Computed values

HSE06 hybrid DFT gives H_i point defect near the interface of a-Al₂O₃ on a-In₃GaZn₂O₈ (site in a-In₃GaZn₂O₈ at 0.5 Å from interface no. 1, bound to 1 O in the +1 state and to 1 In plus 1 Zn in the -1 state) (remark: one site in one model; shallow levels aren't counted; its depth differs with its charge) a Fermi-level-independent charge state in the band gap of amorphous In₃GaZn₂O₈ of 1 e.